{"formula": "ReO3Br⁺ → ReO2Br⁺ + O (gas phase)", "xc": "ωB97M-V//ωB97X-D3(BJ)", "remark": "not checked against measurements", "E_diss at 0 K [eV]": 3.63}
{"formula": "gas-phase dissociation GaH2Et⁺ → GaH2⁺ + C2H5", "xc": "ωB97M-V//ωB97X-D3(BJ)", "remark": "not checked against measurements", "E_diss at 0 K [eV]": 1.22}
{"formula": "gas-phase dissociation TiCl(NMe2)⁺ → Ti(NMe2) + Cl⁺", "xc": "ωB97M-V//ωB97X-D3(BJ)", "remark": "not checked against measurements; a ground state's spin is unsure", "E_diss at 0 K [eV]": 11.44}
{"formula": "gas-phase dissociation MoO2Cl(OMe)⁻ → MoO2Cl + OCH3⁻", "xc": "ωB97M-V//ωB97X-D3(BJ)", "remark": "not checked against measurements", "E_diss at 0 K [eV]": 4.66}
{"formula": "gas-phase dissociation GeMe3Br⁻ (in loosely held pieces) → GeMe2Br + CH3⁻", "xc": "ωB97M-V//ωB97X-D3(BJ)", "remark": "not checked against measurements; the ion is at best metastable; a dipole-bound anion wouldn't show in this basis", "E_diss at 0 K [eV]": 3.17}
{"formula": "gas-phase dissociation Ti(C5Me5)(OMe)3⁻ → Ti(C5Me5)(OMe)2⁻ + OCH3", "xc": "ωB97M-V//ωB97X-D3(BJ)", "remark": "not checked against measurements; a ground state's spin is unsure", "E_diss at 0 K [eV]": 4.13}
{"formula": "gas-phase dissociation GaCl3(NCMe)⁺ → GaCl2(NCMe) + Cl⁺", "case": "NCMe: acetonitrile", "xc": "ωB97M-V//ωB97X-D3(BJ)", "remark": "not checked against measurements", "E_diss at 0 K [eV]": 7.52}
{"formula": "gas-phase dissociation Hf(EtCp)(NMe2)⁺ (rearranged) → Hf(NMe2) + EtCp⁺", "xc": "ωB97M-V//ωB97X-D3(BJ)", "remark": "not checked against measurements; a ground state's spin is unsure", "E_diss at 0 K [eV]": 6.89}